First-principles data

Within r²SCAN, Hf4CN2 [Cmme] is found to have a distance from Hf to its farthest first-shell neighbor of 2.286 angstrom.

ordered Hf0.25Ti0.75Si [Pmmm] (under biaxial strain of +1.5% in the (001) plane) was studied in r²SCAN, where its distance from Hf to its farthest first-shell neighbor equals 2.904 angstrom and its out-of-plane strain normal to (001) equals -1.238 %.

V2TiHfO8 [Cm] (under biaxial strain of +1.2% in the (010) plane) was studied in GGA-PBEsol, where its distance from Hf to its farthest first-shell neighbor equals 2.148 angstrom and its out-of-plane strain normal to (010) equals -0.808 %.

Co4HfNbSi4 [Cmmm] (+0.8% biaxial strain in the (010) plane) was studied in GGA-PBE, where its distance from Hf to its farthest first-shell neighbor equals 3.048 angstrom and its out-of-plane strain normal to (010) equals -0.606 %.

Within r2SCAN+D3(BJ), ordered Hf0.75Zr0.25Se2 [C2/m] (under biaxial strain of -2% in the (100) plane) is found to have a distance from Hf to its farthest first-shell neighbor of 2.649 angstrom and an out-of-plane strain normal to (100) of 0.857 %.

MoHfCN [Pm] (under biaxial strain of +0.5% in the (001) plane) was studied in GGA-PBEsol, where its distance from Hf to its farthest first-shell neighbor equals 2.282 angstrom and its out-of-plane strain normal to (001) equals -0.416 %.

Within r²SCAN, ZrHfN2O [Cm] (under biaxial strain of +3% in the (010) plane) is found to have a distance from Hf to its farthest first-shell neighbor of 2.382 angstrom and an out-of-plane strain normal to (010) of -1.762 %.

Within GGA-PBEsol, TiNb2HfC4 [C2/m] (under biaxial strain of +2.4% in the (001) plane) is found to have a distance from Hf to its farthest first-shell neighbor of 2.297 angstrom and an out-of-plane strain normal to (001) of -1.156 %.

Within GGA-PBE, ZrHf2CN2 [C2] (under biaxial strain of -2.4% in the (001) plane) is found to have a distance from Hf to its farthest first-shell neighbor of 2.295 angstrom and an out-of-plane strain normal to (001) of 1.647 %.

Within GGA-PBE, WHf3O8 [Cmmm] (under biaxial strain of -0.5% in the (001) plane) is found to have a distance from Hf to its farthest first-shell neighbor of 2.117 angstrom and an out-of-plane strain normal to (001) of 0.444 %.

NbTi3Hf2N6 [C2/m] (under biaxial strain of +1% in the (001) plane) was studied in r²SCAN, where its distance from Hf to its farthest first-shell neighbor equals 2.235 angstrom and its out-of-plane strain normal to (001) equals -0.525 %.

TiHfSr2O6 [Pmm2] (under biaxial strain of -3% in the (100) plane) was studied in GGA-PBEsol, where its distance from Hf to its farthest first-shell neighbor equals 2.038 angstrom and its out-of-plane strain normal to (100) equals 1.617 %.

HfTiSiGe [Pmm2] was studied in GGA-PBE, where its distance from Hf to its farthest first-shell neighbor equals 3.191 angstrom.

Within GGA-PBEsol, ordered Hf0.5Ti0.5Ge [Cmmm] (under biaxial strain of +2.25% in the (100) plane) is found to have a distance from Hf to its farthest first-shell neighbor of 3.150 angstrom and an out-of-plane strain normal to (100) of -1.950 %.

Within GGA-PBEsol, Ni4HfSrSi4 [C2/m] (under biaxial strain of +3% in the (010) plane) is found to have a distance from Hf to its farthest first-shell neighbor of 3.162 angstrom and an out-of-plane strain normal to (010) of -2.630 %.

Within r²SCAN, HfTi2IrSi4 [Pm] (-1.2% biaxial strain in the (001) plane) is found to have a distance from Hf to its farthest first-shell neighbor of 2.799 angstrom and an out-of-plane strain normal to (001) of 1.679 %.

Hf5N5O2 [C2/m] (-1.6% biaxial strain in the (001) plane) was studied in GGA-PBE, where its distance from Hf to its farthest first-shell neighbor equals 2.456 angstrom and its out-of-plane strain normal to (001) equals 1.243 %.

Within GGA-PBEsol, MgHf2O5 [Cmcm] (-0.5% biaxial strain in the (010) plane) is found to have a distance from Hf to its farthest first-shell neighbor of 2.225 angstrom and an out-of-plane strain normal to (010) of 0.402 %.

Within GGA-PBEsol, ordered Hf0.5Zr0.5O2 [Pmmn] is found to have a distance from Hf to its farthest first-shell neighbor of 2.062 angstrom.

Within GGA-PBE, Hf2Ta3WC6 [Cm] (+2% biaxial strain in the (001) plane) is found to have a distance from Hf to its farthest first-shell neighbor of 2.364 angstrom and an out-of-plane strain normal to (001) of -1.250 %.

SnHfSr2O6 [C2/m] (under biaxial strain of +1% in the (001) plane) was studied in GGA-PBE, where its distance from Hf to its farthest first-shell neighbor equals 2.094 angstrom and its out-of-plane strain normal to (001) equals -0.707 %.

HfCrAgS4 [P2/m] (uniaxially strained by +1.6% along [100]) was studied in GGA-PBEsol, where its distance from Hf to its farthest first-shell neighbor equals 2.519 angstrom and its avg. transverse strain εT equals -0.468 %.

ordered Hf0.8Ti0.2C [Immm] (under biaxial strain of -0.8% in the (100) plane) was studied in r²SCAN, where its distance from Hf to its farthest first-shell neighbor equals 2.313 angstrom and its out-of-plane strain normal to (100) equals 0.370 %.

HfSiO4 [Cmmm] (uniaxially strained by +1.5% along [001]) was studied in GGA-PBE, where its distance from Hf to its farthest first-shell neighbor equals 2.104 angstrom and its avg. transverse strain εT equals -0.439 %.

Within GGA-PBE, MoHfO5 [Pm] (under biaxial strain of +3% in the (001) plane) is found to have a distance from Hf to its farthest first-shell neighbor of 2.369 angstrom and an out-of-plane strain normal to (001) of -1.121 %.

Within r²SCAN, Hf6CN5 [C2/m] (+1.6% uniaxial strain along [100]) is found to have a distance from Hf to its farthest first-shell neighbor of 2.348 angstrom and an avg. transverse strain εT of -0.291 %.

Within GGA-PBE, Zr2TiHfS8 [C222] (under biaxial strain of -1.5% in the (100) plane) is found to have a distance from Hf to its farthest first-shell neighbor of 2.550 angstrom and an out-of-plane strain normal to (100) of 1.252 %.

Within GGA-PBEsol, Nb4HfN5 [Immm] (P = 5 GPa) is found to have a distance from Hf to its farthest first-shell neighbor of 2.171 angstrom and a change in cell volume of -1.513 %.

TiNb2HfO8 [Cmm2] (uniaxially strained by +3% along [001]) was studied in GGA-PBEsol, where its distance from Hf to its farthest first-shell neighbor equals 2.101 angstrom and its avg. transverse strain εT equals -1.050 %.

Co4HfZrSi4 [Cmmm] was studied in GGA-PBEsol, where its distance from Hf to its farthest first-shell neighbor equals 3.019 angstrom.

monoclinic HfO2 [P21/c] (+0.75% biaxial strain in the (001) plane) was studied in GGA-PBE, where its distance from Hf to its farthest first-shell neighbor equals 2.269 angstrom and its out-of-plane strain normal to (001) equals -0.659 %.

HfTiN2 [Pmmn] was studied in GGA-PBE, where its distance from Hf to its farthest first-shell neighbor equals 2.261 angstrom.